Calculated properties

non-crystalline Si3N4 with 4.3 surface NH2 and 4.3 surface NH per square nanometer, reaction N-H* + MoCl5 → N-MoCl4* + HCl at a full inhibitor layer of CF3C2H4SH (bound by CF3C2H4SH + NH2* → C3H4SF3* + NH3; 3.4 per nm²), 1.16 nm² cell; r2SCAN+rVV10 (remark: not checked against measurements; from a constrained structure, not a true saddle; its edge-sharing tetrahedra may be unusually reactive; one patch of a glass that a learned potential made; the slab has a lower form); transition-state level, with the zero of energy at the separated reactants: 0.68 eV; surface reaction barrier starting from the adsorbed state: 1.35 eV; ΔETS = ETS(with inhibitor) − ETS(without inhibitor), best site on each surface: 1.68 eV